Calculated properties

rev-vdW-DF2 gives subsurface C_i in Ru(10-10) (C areal density 1.4 nm⁻², energetically preferred site between 2.15 and 4.3 Å deep) a lowest of the three vibrational frequencies of C (host atoms fixed) of 565 cm-1, a C local vibrational mode (LVM) frequency, middle of three, host frozen of 632 cm-1 and a largest of the three carbon vibration frequencies in the rigid-lattice approximation of 635 cm-1.